compound, symmetry, functional, net magnetic moment μ [μB/atom]
Lu2O2(SO4), C2/c, r2SCAN+rVV10, 0.00